## B3PAsSb in Imm2, pressure: 6 GPa
DFT-r2SCAN results
theoretical lowest direct band-gap energy E_dir: 0.636 eV